Calculations on the Co-In compound Co5In [P-62m] with HSE (remark: doubtful) yield a mean atomic volume of 13.4 Å³/atom.
Calculations on magnesium cadmium mercury sulfide (MgCd2HgS4) [Amm2] with DFT-LDA yield a mean atomic volume of 24.0 Å³/atom.